First-principles data

According to HISS, the (100) LaAu$_2$Ag$_2$ surface (space group I4/mmm, no. 139) (8.0 Å thick film) has a work function φ of 3.4 eV.
At the vdW-DF2 level, the (101) surface of Ba5Ca (space group P4/mmm) (13.7 Å film) shows a work function φ of 2.7 eV.